DFT results

We ran r2SCAN meta-GGA on FeCo2Ir (P4/mmm) and found that its shear modulus G is 84.0 GPa, its elastic modulus is 224 GPa, its Poisson's coefficient ν is 0.34, its crystallographic density Dx is 12.3 g/cm^3, its bulk modulus under hydrostatic loading is 228 GPa and its A^U is 4.4.

We ran r2SCAN+rVV10 on SbSe3Y (P2_1/m) and found that its shear modulus G is 15.8 GPa, its elastic modulus is 40.6 GPa, its Poisson's coefficient ν is 0.29, its crystallographic density Dx is 5.24 g/cm^3, its bulk modulus under hydrostatic loading is 28.5 GPa and its A^U is 1.4.

We ran r2SCAN meta-GGA on CrSn2 (Fddd) and found that its shear modulus G is 31.5 GPa, its elastic modulus is 79.7 GPa, its Poisson's coefficient ν is 0.26, its crystallographic density Dx is 7.43 g/cm^3, its bulk modulus under hydrostatic loading is 55.7 GPa and its A^U is 0.27.

When CoNbRuZn (F-43m) is calculated with r2SCAN meta-GGA, the shear modulus G is 84.3 GPa, the elastic modulus is 222 GPa, the Poisson's coefficient ν is 0.32, the crystallographic density Dx is 9.63 g/cm^3, the bulk modulus under hydrostatic loading is 201 GPa and the A^U is 0.46.